{"compound": "CuAgAl2Se4", "space_group": "I-4", "system": "periodic 1/1 multilayer", "method": "PBE", "ρ_calc [g/cm3]": 4.740, "mean NN distance [Å]": 2.458, "unit-cell parameter a [Å]": 5.818, "c [Å]": 11.20, "average bond length from Cu to its 4 closest atoms [Å]": 2.464, "average bond length from Ag to its 4 closest atoms [Å]": 2.641}
{"compound": "PdNiSi2", "space_group": "Pmmn", "method": "PBEsol", "atomic volume [A^3/atom]": 12.7}
{"compound": "SrScSi4", "space_group": "I-4m2", "method": "PBEsol", "ρ_calc [g/cm3]": 3.456, "mean NN distance [Å]": 2.523, "unit-cell parameter a [Å]": 4.216, "c [Å]": 13.24, "average bond length from Sc to its 12 closest atoms [Å]": 3.116}
{"compound": "AgAuYTlO4", "space_group": "P-6m2", "system": "periodic 2/2 multilayer", "method": "SevenNet-0 (machine-learned potential)", "elastic stiffness coefficient c44 [GPa]": 6.92}
{"compound": "Ca2TeSe", "space_group": "P4/mmm", "system": "periodic 1/1 multilayer", "method": "PBE", "hole effective mass (harmonic mean over directions) [m_0]": 0.331}
{"compound": "TiVO4", "space_group": "Cmmm", "system": "periodic 1/1 multilayer", "method": "PBEsol", "atomic volume [A^3/atom]": 10.0}
{"compound": "MoWB4", "space_group": "P-3m1", "system": "periodic 4/4 multilayer", "method": "PET-MAD-S 1.6 (machine-learned potential)", "bulk modulus [GPa]": 262}
{"compound": "Ta4AsP3", "space_group": "Cm", "method": "MACE-MPA-0 (machine-learned potential)", "atomic volume [A^3/atom]": 16.0}
{"compound": "CdHg2Zn3S6", "space_group": "Cm", "method": "Stillinger-Weber (force field)", "atomic volume [A^3/atom]": 22.3}
{"compound": "CaSrSi", "space_group": "Pnma", "method": "PBE", "remark": "doubtful", "electron effective mass [m_0]": 0.35}
{"compound": "MoTe2", "system": "nanosheet, bilayer, 0° twist, Te atop Te", "method": "LDA", "theoretical VBM–CBM gap [eV]": 1.10}
{"compound": "Sc2SeTe2", "system": "nanosheet", "method": "HSE03", "theoretical min. direct gap [eV]": 1.775}
{"compound": "Cu4O2SeS", "space_group": "P2_1", "system": "periodic 2/2 multilayer", "method": "MACE-MPA-0 (machine-learned potential)", "remark": "doubtful", "E_form [eV/atom]": -0.35}
{"compound": "HfSeTe", "system": "nanosheet, bilayer, one layer rotated by 180°, Te directly above Te", "method": "PBE+D3(BJ)", "density of electronic states g(E) within roughly 0.2 eV on either side of the Fermi level [states/eV per atom]": 0.224, "bilayer binding energy [J/m2]": 0.417}
{"compound": "In2SeS", "system": "nanosheet", "method": "PET-OMAD-S+D3(BJ) (machine-learned potential)", "E_form [eV/atom]": -0.40}
{"compound": "Co2NiPdGeSi3", "space_group": "Pm", "system": "periodic 2/2 multilayer", "method": "PBEsol", "theoretical VBM–CBM gap [eV]": 0.00}
{"compound": "Ta2WCo", "space_group": "Fm-3m", "method": "PBE", "atomic volume [A^3/atom]": 15.9}
{"compound": "InSe", "system": "nanosheet, two monolayers stacked with a 180° twist, selenium over hollow sites", "method": "PBE+D4", "bilayer binding energy [J/m2]": 0.314}
{"compound": "PtSe2", "system": "nanosheet, 2L, θ = 0°, Se aligned over a deeper Se atom", "method": "r2SCAN", "ionization potential (IP) [eV]": 5.04}
{"compound": "MgCdHg2Te4", "space_group": "Pc", "system": "periodic 2/2 multilayer", "method": "SevenNet-0+D3(BJ) (machine-learned potential)", "Hill shear modulus [GPa]": 7.74, "VRH-averaged elastic modulus E [GPa]": 21.77, "polycrystalline Poisson's ratio ν (Hill average)": 0.407, "speed of sound (longitudinal, polycrystalline) [km/s]": 2.796, "transverse sound velocity v_t of the polycrystalline aggregate [km/s]": 1.109, "Debye temperature derived from elastic moduli [K]": 114.8}
{"compound": "CoCl2", "system": "nanosheet, bilayer, 180° twist, Cl above subsurface Cl", "method": "HSE06", "net spin moment [μB per atom]": 1.00}
{"compound": "half-Heusler MnCoSb", "space_group": "F-43m", "method": "optB86b-vdW", "density of electronic states g(E) within roughly 0.4 eV on either side of the Fermi level [states/eV per atom]": 0.641, "spin polarization P close to the Fermi level [%]": 68.58, "maximum spin magnetic moment on a single atom [μB]": 3.154}
{"compound": "MoS2", "system": "nanosheet, bilayer, 180° twist, S on top of Mo", "method": "LAK", "electron affinity (EA) [eV]": 4.26}
{"compound": "TiMoC", "space_group": "P3m1", "method": "BLYP", "remark": "doubtful: it includes the strain energy of another functional's geometry", "E_form [eV/atom]": -0.50}
{"compound": "NbSSe", "system": "nanosheet", "method": "MACE-MPA-0 (machine-learned potential)", "remark": "doubtful: it includes the strain energy of another functional's geometry", "E_form [eV/atom]": -0.94}
{"compound": "Mg6O4SeS", "space_group": "P-3m1", "system": "1 + 1 superlattice", "method": "HSE03", "theoretical VBM–CBM gap [eV]": 0.00}
{"compound": "IrCu3", "space_group": "R-3m", "method": "PET-OMat-S (machine-learned potential)", "E_form [eV/atom]": 0.05}
{"compound": "BaPtAs", "space_group": "P6_3/mmc", "method": "LDA", "E_form [eV/atom]": -0.98}
{"compound": "Ru4Zn2SnGe", "space_group": "P4/mmm", "system": "periodic 1/1 multilayer", "method": "PET-OMat-S (machine-learned potential)", "atomic volume [A^3/atom]": 14.6}
{"compound": "HfTiCN", "space_group": "P3m1", "method": "PBE", "density of electronic states g(E) within roughly 0.4 eV on either side of the Fermi level [states/eV per atom]": 0.379}
{"compound": "KLiClI", "space_group": "R3m", "method": "PW91", "remark": "doubtful: it includes the strain energy of another functional's geometry", "E_form [eV/atom]": -1.65}
{"compound": "PtSSe", "system": "nanosheet, bilayer, 0° twist, Se atop Se", "method": "PBE", "remark": "doubtful", "ionization potential (IP) [eV]": 5.69}